- CsTi2P2 (No. 139): PET-OMat-S (machine-learned potential) (remark: without LO-TO splitting) ω_max(Γ) 382 cm^-1
- GeSn2N4 (P21/m): DFT-PBEsol (remark: doubtful) directional harmonic mean hole mass ⟨1/m_h*⟩⁻¹ 4.102 m_e
- ordered CdSe0.25Te0.75 (No. 25): r2SCAN+D3(BJ) B_0 45 GPa
- AcN (P63mc): DFT-r2SCAN unit-cell parameter a 4.287 Å, c lattice constant 6.272 Å, crystal density 8.019 g cm⁻³, mean nearest-neighbor separation 2.543 Å